According to PET-MAD-S 1.6 (machine-learned potential), ordered Mg3Pd4Sb0.5As0.5 (P2/m, No. 10) ((001) biaxial strain, ε = -0.5%) has a volume of 16 Å³/atom.
At the HSE06+D3 level, ordered ZrI0.5Cl0.5Br2 (Cm, No. 8) (Cm ordered phase, 33% dissimilar pairs) shows a theoretical band gap of 1.1 eV.
At the PET-OMat-S (machine-learned potential) level, Zr6SnBi2 (P-62m) (remark: without LO-TO splitting) shows a highest zone-center phonon of 241 cm-1.
According to r2SCAN, Cd4MgZnSe4Te2 (Pmm2) (at 3 GPa) has a volume of 28 Å³/atom.
At the PET-MAD-S 1.6 (machine-learned potential) level, SrAg4 (I4/mmm) (+1.6% biaxial strain in the (100) plane) shows a volume of 23 Å³/atom.
According to LDA, ZnCuRuMg (Pmmm, No. 47) ((001) biaxial strain, ε = +2.4%) has a density of states within about 0.2 eV of the Fermi level of 0.469 states/eV per atom, a mean Fermi velocity of 4.058 10⁵ m/s, an energy relative to the unstrained cell of 11.89 meV/atom and a mean in-plane stress, positive in tension of 5.731 GPa.
At the r2SCAN+SOC level, SnInNb4C2 (P-6m2, No. 187) shows a formation energy of -0.5 eV/atom.
At the HSE06+D3(BJ) level, PtSnVSe6 (Cm, No. 8) (antiferromagnetic order between adjacent (001) planes) shows a theoretical band gap of 0.0 eV.
At the PBEsol level, CeSF (P4/nmm, No. 129) (remark: doubtful) shows a density of states within about 0.2 eV of the Fermi level of 2.315 states/eV per atom.
According to MS2, α-quartz GeO2 has a theoretical smallest direct gap of 4.071 eV. When it is measured, the band gap is 6.6 eV (hexagonal, quartz type).
At the PET-OMat-S (machine-learned potential) level, Heusler SnRh2Zr shows a volume of 17 Å³/atom.
At the WC level, VTiCoO4 (Cm, No. 8) shows a magnetic moment of 0.1 μB/atom.
At the MACE-MPA-0 (machine-learned potential) level, BiScO2 (R-3m, No. 166) shows a bulk modulus of 129 GPa.
According to PBEsol, PdNiCo10Mn8 (I4/mmm, No. 139) (7.5 GPa) has a magnetic moment of 1.6 μB/atom.
At the PBEsol level, Ga4Ni2HfLu (Amm2, No. 38) shows a formation energy of -0.6 eV/atom.
According to r2SCAN, CdCu2SiTe4 (Aem2, No. 39) (remark: doubtful) has an electron effective mass of 0.38 m_e.
At the r2SCAN level, BaPdS2 (Cmcm) (-3% biaxial strain in the (001) plane, other dimensions held) (remark: doubtful) shows a hole mass (harmonic mean over directions) of 1.074 m_e.
According to PBEsol, MnV3Zn2O8 (R-3m, No. 166) ((0001) biaxial strain, ε = -0.75%) has a volume of 10 Å³/atom.
According to PBEsol, CrSb2 (Pnn2, No. 34) (+2% [100] uniaxial strain, lateral dimensions fixed) has a mean distance to the nearest neighbour of 2.675 Å, a shortest distance from Cr to its first shell of neighbours of 2.675 Å and a longest distance from Cr to its first shell of neighbours of 2.708 Å.
At the PBEsol level, Pt3BaSi (P4/nmm, No. 129) (remark: without LO-TO splitting) shows a highest zone-center phonon of 399 cm-1.
At the rSCAN level, a 2D sheet of ZrS2 shows an ionization potential of 6.9 eV.
According to r2SCAN, NbB2 (R-3m, No. 166) has a volume of 10 Å³/atom.
According to PBEsol+D3, C6H3F5O3Se (P-1, No. 2) (1 GPa) has a volume of 10 Å³/atom.
At the rVV10 level, La2CoIn8 (P4/mmm) shows a density of states within about 0.4 eV of the Fermi level of 0.505 states/eV per atom.
At the AM05 level, Al4BP5 (I-4m2, No. 119) shows a volume of 19 Å³/atom.
According to PBEsol, BiZrPt16 (C2/m, No. 12) has a density of states within about 0.4 eV of the Fermi level of 0.921 states/eV per atom, a shear modulus (Hill average) of 72.47 GPa, a Young's modulus (Hill average) of 198.4 GPa, a Poisson's ratio (Hill average) of 0.369, a longitudinal speed of sound in a polycrystal of 4.162 km/s and a transverse speed of sound in a polycrystal of 1.899 km/s.
According to rSCAN, B2 CuPd (Pm-3m, No. 221) has a density of states within about 0.2 eV of the Fermi level of 0.817 states/eV per atom and a mean Fermi velocity of 3.439 10⁵ m/s.
At the HSE06 level, Cd2Hg3Se5 (I-4m2) shows a theoretical smallest direct gap of 0.416 eV.
According to LDA, Zr2PtS3Se3 (R3, No. 146) has an electron effective mass of 0.66 m_e.
According to HSEsol, NiBiNO (P4/nmm) has a density of states within about 0.2 eV of the Fermi level of 0.112 states/eV per atom.
At the PET-OMat-S (machine-learned potential) level, W3Hf2Ta3 (Immm, No. 71) shows a formation energy of 0.0 eV/atom.
At the r2SCAN level, a 2D sheet of ordered SnSe0.5Te0.5 (both in-plane lattice constants changed by -1.2%) shows an ionization potential of 4.0 eV.